DFT results

crystal & space group & system & method & remark & result & lab value \\
\hline
K3YH6 & P21/c & - & r2SCAN meta-GGA & - & modulus of rigidity (G) 11 GPa; Young's modulus 27 GPa & - \\
BaPb$_2$As$_2$ & R-3m & - & HSE06 hybrid DFT & - & theoretical bandgap energy 0.11 eV & - \\
Ni$_3$O$_4$ & Cmmm & - & HSE06 hybrid DFT & - & theoretical bandgap energy 2.36 eV & - \\
Ta$_6$RhS$_2$(001) surface & I4/mmm & - & rev-vdW-DF2 & - & γ$_{surf}$ 0.29 J m⁻² & - \\
monoclinic Cu$_2$SiS$_3$ & - & - & r2SCAN meta-GGA & - & modulus of rigidity (G) 40 GPa; Young's modulus 103 GPa & - \\
NiIrWO6 & Cmm2 & - & r2SCAN meta-GGA & - & cell volume per atom 10.7 Å³/atom & - \\
strontium metaniobate & P-31m & - & r2SCAN meta-GGA & - & mass per unit volume 4.73 g/cc; energy above the lowest-energy combination of other phases 34 meV atom⁻¹; E$_{coh}$ 6.62 eV atom⁻¹ & SrNb2O6 (monoclinic, P21/c): density = 5.11 g/cm³ (298 K) \\
IrPd4Sb5 & C2/c & (102) surface & r2SCAN meta-GGA & perhaps lowered by a distortion & γ$_{surf}$ 0.78 J m⁻² & - \\
Tm$_6$Ni$_3$Zn$_2$ & I4/mmm & - & r2SCAN meta-GGA & - & cell volume per atom 20.3 Å³/atom & - \\
HgIn$_2$Se$_2$S$_2$ & F-43m & - & r2SCAN+rVV10 & - & net magnetization 0.00 μ_B/atom & - \\
tetragonal TlF & P4/nmm & - & r2SCAN meta-GGA & - & theoretical bandgap energy 2.75 eV & - \\
Cu$_4$S$_3$(10-10) surface & P6$_3$/m & - & r2SCAN meta-GGA & - & γ$_{surf}$ 0.37 J m⁻² & - \\
Y$_{32}$RhBi$_{15}$Sb$_{16}$ & Pm-3m & - & r2SCAN meta-GGA & - & cell volume per atom 30.5 Å³/atom & - \\
Nb$_{12}$O$_{29}$ & C2/m & - & r2SCAN meta-GGA & - & heat of formation -2.88 eV atom⁻¹ & - \\
TiGe$_2$O$_6$ & C2 & - & HSE06 hybrid DFT & - & cell volume per atom 15.8 Å³/atom & - \\
Sc2CuSi & Amm2 & compare: mixture & DFT (PBEsol) & - & volume V from the PBE functional revised for solids (PBEsol) 17.73 Å³/atom; PBEsol formation enthalpy ΔH$_f$ at 0 K -0.578 eV atom⁻¹ & - \\